Simulation summary

Crystal  System  Theory  Remark  Result
C2H5 on the Ru(0001) surface at a trimethylenemethane precoverage of 2.9 nm⁻²  1.02 nm² cell, tmm: trimethylenemethane  rev-vdW-DF2  -  net Bader charge on the adsorbate -0.29 e; work function change on adsorption -0.10 eV; highest harmonic wavenumber of the adsorbate 3004 cm-1
SiHOC(CF3)(CHC(CF3)(O)) on Ir(100)  -  rev-vdW-DF2  -  net Bader charge on the adsorbate 0.06 e; work function change on adsorption (one adsorbate per 1.86 nm²) 0.10 eV; highest harmonic wavenumber of the adsorbate 3060 cm-1
CH3OH* on Mo(321) at an acac precoverage of 1.8 nm⁻²  1.67 nm² cell, acac: acetylacetonate  rev-vdW-DF2  the layer has a lower arrangement that the search missed  net Bader charge on the adsorbate -0.05 e; work function change on adsorption -0.30 eV; highest harmonic wavenumber of the adsorbate 3076 cm-1
N2O on the Rh(111) surface at a hexafluoroacetylacetonate precoverage of 1.3 nm⁻²  1.57 nm² cell, hfac: hexafluoroacetylacetonate  rev-vdW-DF2  -  net Bader charge on the adsorbate -0.58 e; work function change on adsorption 0.12 eV; highest harmonic wavenumber of the adsorbate 1563 cm-1
AlHF adsorbed on the Al/Ru-terminated RuAl(110) surface  -  rev-vdW-DF2  -  net Bader charge on the adsorbate 0.72 e; work function change on adsorption (one adsorbate per 1.01 nm²) 0.51 eV; highest harmonic wavenumber of the adsorbate 1759 cm-1
SiH3SiH2 adsorbed on Si-terminated tetragonal WSi2(112) precovered with 4.0 N(CH3)2 per nm²  A = 1.24 nm²  rev-vdW-DF2  -  net Bader charge on the adsorbate -0.10 e; work function change on adsorption 0.28 eV; highest harmonic wavenumber of the adsorbate 2153 cm-1